Formula; Space group; Method; Result; lab value
hexagonal Ta2VN3; P-6, #174; MACE-MPA-0 (machine-learned potential); "VRH shear modulus G 68.07 GPa; E_VRH 186.8 GPa; C11 329.5 GPa; C12 247.9 GPa; C13 149.9 GPa; C33 437.2 GPa"; -
rock-salt AgBr; Fm-3m; GFN1-xTB (tight binding); "VRH shear modulus G 10.83 GPa; E_VRH 30.49 GPa; C11 85.38 GPa; C12 39.50 GPa; C44 6.21 GPa"; shear modulus = 9 GPa (rocksalt), Young's modulus = 24.7 GPa, C11 = 56.3 GPa (rock-salt, single crystal, 300 K), C12 = 33 GPa (single crystal, 293 K, ultrasonic), C44 = 7.2 GPa (rock-salt, single crystal, 300 K)